Calculations on the elementary step CH3OH* → CH2OH* + H* on EtCp-covered Ru(10-15) (1.8 EtCp nm⁻²) (slab cell with a surface area of 1.69 nm²) with optB88-vdW//rev-vdW-DF2 (remark: the same calculation in rev-vdW-DF2 missed its lab check on clean surfaces' barriers; any barrier to entering the layer is left out) yield an ETS relative to the gas-phase reactant of -0.16 eV. With r2SCAN+rVV10//rev-vdW-DF2, we obtain for the splitting of surface-bound N2H4 into 2 surface-bound NH2 fragments on molybdenum(321) with a pre-existing iodine coverage of 6.3 atoms per nm² (slab cell with a surface area of 1.11 nm²) (remark: the same calculation in rev-vdW-DF2 missed its lab check on clean surfaces' barriers; the barrier may be too high, as the path starts above the reactants' lowest state; any barrier to entering the layer is left out) an ETS relative to the gas-phase reactant of -0.74 eV.